At the PBEsol level, tetragonal Ag1 As2 In3 Se2 (P-4m2, No. 115) shows a shear modulus (Hill average) of 19.17 GPa, a Young's modulus (Hill average) of 51.48 GPa, an elastic constant C11 of 87.53 GPa, an elastic constant C12 of 31.13 GPa, an elastic constant C13 of 46.11 GPa and an elastic constant C33 of 70.51 GPa.

According to PBEsol, monoclinic Ag4 As3 Ba2 Ca2 P1 (Cm, No. 8) has a shear modulus (Hill average) of 34.32 GPa, a Young's modulus (Hill average) of 86.01 GPa, a highest zone-centre vibration of the computed cell of 261.2 cm⁻¹, an energy of mixing from BaCaAg2As2 and BaCaAg2P2 in the P-3m1 structure of 2.316 meV/atom, a Poisson's ratio (Hill average) of 0.253 and a longitudinal speed of sound in a polycrystal of 4.117 km/s.